DFT results

Formula, Space group, Case, Functional, Formation energy [eV per atom], observed
NiAl24B7N32, P1, -, r2SCAN, -1.31, -
PtAu2, "I4/mmm, tetragonal", -, r2SCAN, 0.03, -
ordered Ba0.75Sr0.25O, "R3m, rhombohedral", -, r2SCAN0, -2.77, -
Ca2Co12P7, P-6, -, r2SCAN, -0.63, -
ScMnSi, "Pnma, orthorhombic", -, r2SCAN, -0.68, -
Pr2Zr2O7, Fd-3m, -, r2SCAN, -3.75, -
Ag2MgSiSe4, "I-42m, tetragonal", -, r2SCAN, -0.60, -
CaZn3Ga, "I4mm, tetragonal", -, r2SCAN, -0.34, -
Na2WO4, Fd-3m, -, r2SCAN0, -2.29, formation enthalpy = -370.2 kcal/mol (298 K)
Ti5TaN6, "C2/m, monoclinic", -, r2SCAN, -1.81, -
Hf5Hg3, "I4/mcm, tetragonal", -, r2SCAN, -0.06, -
LiPbI3 (lithium lead iodide), "P2_1/m, monoclinic", -, r2SCAN+rVV10, -0.97, -
α-zinc metaphosphate, "C2/c, monoclinic", -, r2SCAN+rVV10, -2.26, "ZnP2O6 (phase not stated): formation enthalpy = -497.9 kcal/mol (single crystal, 298.15 K)"
Ag9Si2O8(NO3), "P1, triclinic", -, r2SCAN, -0.93, -
Mg2InTaO6, "R3, rhombohedral", -, r2SCAN, -2.74, -
IrAl31Sb8As24, "Cm, monoclinic", non-spin-polarized, r2SCAN+rVV10, -0.44, -